Task: estimate the HSE06 result for a B dopant on a Li site (BLi) in ferroelectric LiTaO3 [R3c] (with the pure elements as reservoirs) (remark: not checked against measurements).
Answer: formation energy with the Fermi level at midgap 0.15 eV, favoured charge state with the Fermi energy at the middle of the band gap 2 e, formation energy at the VBM for charge state +2 -5.34 eV and formation energy at the VBM for charge state 0 4.59 eV

Task: estimate the ωB97M-V//ωB97X-D3(BJ) result for gaseous AuCl (name: gold monochloride).
Answer: ΔE for cation relaxation from the neutral equilibrium structure 0.00 eV and anion energy change on optimisation from the neutral molecule's geometry -0.13 eV

Task: estimate the PBE0-D3(BJ)//ωB97X-D3(BJ) result for the gas-phase dissociative ionization e⁻ + Ga(O)Me → GaO⁺ + CH3 + 2 e⁻ (remark: not checked against measurements).
Answer: thermodynamic threshold (T = 0 K) 12.61 eV

Q: What does r2SCAN give for a Re dopant on a Si site (ReSi) in quartz (SiO2) [P3221] (in its lowest form at each charge) (remark: not checked against measurements)?
A: The double donor level (+/2+) above Ev is 0.93 eV, the pressure derivative of the (+2/+1) level position above the valence-band maximum is 38 meV/GPa and the pressure derivative of the (+2/+1) level depth below the conduction-band minimum is 56 meV/GPa.

Task: estimate the PBEsol result for Mg at the coincidence-site-lattice interface Cu(111)/bcc Ta(110) (one solute atom per 0.78 nm², matched at 14:10 surface cells, rotated by 10.2°, Ta strained by 3.1% and -2.7%) (remark: the same calculation in r2SCAN missed its lab check; an idealized interface, with no sites tried inside the Ta; the conductor would break within itself first).
Answer: Rice-Wang strengthening energy per solute atom (positive = strengthening, negative = embrittling), solute remaining on the Cu surface -0.44 eV

Q: What does ωB97M-V/SMD//B3LYP-D4 give for the aqueous cleavage of the B-O bond of B(OH)F-OSi(OH)3 (a cluster model of borosilicate glass) by H3PO4 (3 further explicit waters, etchant at 1 mol/L, associative path) (remark: this method missed its lab check; in ωB97M-V/SMD it lies below a neighboring minimum, so is no barrier from that side)?
A: The ΔG(separated reactants → TS1) for B-O formation with 2 H transfers at 25 °C is 24.6 kJ mol⁻¹.

Task: estimate the rev-vdW-DF2 result for solid Ru(C5H4I)(C5H5) (C5H4I has SMILES Ic1cc[cH-]c1) (molecular crystal, space group Pc, 4 formula units per primitive cell, hypothetical packing copied from the Fe analogue).
Answer: mean distance between bonded ruthenium and carbon atoms 2.184 Å, shortest intermolecular C···H distance 2.42 Å, minimum intermolecular I–I distance 3.76 Å, minimum intermolecular C–C distance 3.24 Å and shortest intermolecular Ru···C distance 4.20 Å

Task: estimate the r2SCAN ΔSCF on r2SCAN+rVV10 geometries result for a surface Ru atom (bonded to 6 Al and 4 Ru, and to 2 C of the adsorbate; 0.2 Å above the adsorbate-free surface's top heavy atom; one of 2 alike) beside reacted Mo(CO)6 (split into C5MoO5 (on Al and Ru) and CO (on Al and Ru)) on clean (110) surface of RuAl (coverage 1.00 per nm²) (remark: its lab check passed, but had no case like this; other products may be lower).
Answer: Ru 3d5/2 chemical shift referenced to the substrate's own Ru 3d5/2 line 0.45 eV, Ru 3d5/2 CLS in the initial-state approximation, relative to the substrate peak 0.47 eV and final-state (screening) contribution to the Ru 3d5/2 binding energy shift from the substrate line -0.02 eV